DFT results

Within r2SCAN on HSE06 geometries, an Y_Zr-F_O pair in zircon-type ZrSiO4 (defect charge +1, electron spin 1/2, point symmetry ~C1) is found to have a sum of F atomic spin populations of 0.00 electrons, a sum of O atomic spin populations of 1.04 electrons, a sum of Si atomic spin populations of -0.02 electrons, a sum of Y atomic spin populations of 0.00 electrons and a sum of Zr atomic spin populations of -0.02 electrons. Within harmonic transition-state theory on rev-vdW-DF2, bond scission in adsorbed SiH2F2 yielding SiH2F* + F* on the Ni/Si termination of NiSi(010) (Miller indices for b < a < c) (remark: this method missed its lab check on barriers; a bond is so stretched that an adsorbate may be little more than its pieces) is found to have a log10 of the reverse rate constant in s⁻¹ at 300 °C, per site at unit coverages of 2.1. Within r²SCAN, B_i in cubic tantalum (space group No. 229) (lowest-energy site, B coordinated by 6 Ta, B from B2H6 with H2 released) (remark: this method missed its lab check on heats of solution) is found to have a heat of solution without zero-point correction of 0.05 eV and a dissolution energy including zero-point vibrational energy of -0.27 eV. Pd at the Σ11 (113)[1-10] symmetric tilt grain boundary in fcc Rh (substituting on the most open Rh site, one solute atom per 0.84 nm²) was studied in r²SCAN (remark: this method missed its lab check), where its segregation energy ΔE_seg from a bulk Rh substitutional site (negative if bound) equals -0.17 eV.